According to LDA, Cd$_{2}$Zn$_{3}$S$_{4}$Se in No. 44 (remark: doubtful: it includes the strain energy of another functional's geometry) has a ΔH$_{f}$ of -0.76 eV/atom.

According to PBEsol, V$_{2}$TaNb$_{2}$C$_{5}$ in No. 12 has a ΔH$_{f}$ of -0.56 eV/atom.

According to MACE-MPA-0 (machine-learned potential), Fe$_{4}$Pd$_{3}$Pt$_{2}$ in No. 44 has a ΔH$_{f}$ of -0.11 eV/atom.

At the r²SCAN level, MgNi$_{5}$AsP in No. 15 shows a ΔH$_{f}$ of -0.37 eV/atom.

At the PET-MAD-S 1.6 (machine-learned potential) level, BaAl$_{2}$Po$_{4}$ in No. 97 shows a ΔH$_{f}$ of -0.80 eV/atom.

According to r2SCAN+rVV10, Hf3Zr3FeSn2 in P-62m has a ΔH$_{f}$ of -0.33 eV/atom.

At the PET-OMat-S (machine-learned potential) level, SnGe3P4 in C2/m (remark: doubtful: it includes the strain energy of another functional's geometry) shows a ΔH$_{f}$ of 0.03 eV/atom.

At the WC level, Ga4Al2N3As3 in R3 (remark: doubtful: it includes the strain energy of another functional's geometry) shows a ΔH$_{f}$ of -0.35 eV/atom.

According to WC, HgZnCd$_{2}$S$_{4}$ in No. 38 has a ΔH$_{f}$ of -0.66 eV/atom.

At the HSE06 level, Pt4Ni5 in I4/mmm (remark: doubtful: it includes the strain energy of another functional's geometry) shows a ΔH$_{f}$ of -0.24 eV/atom.

At the HSE06 level, Li$_{3}$Hg$_{2}$In$_{3}$SeS$_{7}$ in No. 1 shows a ΔH$_{f}$ of -0.86 eV/atom.

According to PBEsol, MoCr in No. 221 has a ΔH$_{f}$ of 0.06 eV/atom.

According to r2SCAN+D3(BJ)-ATM, WIr$_{5}$Al$_{4}$ in No. 123 has a ΔH$_{f}$ of -0.88 eV/atom.

At the PBEsol level, Mn$_{6}$Sn$_{2}$CN in No. 12 shows a ΔH$_{f}$ of -0.08 eV/atom.

At the r²SCAN level, MgCd3SeSTe2 in Cm shows a ΔH$_{f}$ of -0.82 eV/atom.

According to HSE06, La$_{3}$SnSb$_{2}$ in No. 71 (remark: doubtful: it includes the strain energy of another functional's geometry) has a ΔH$_{f}$ of -1.22 eV/atom.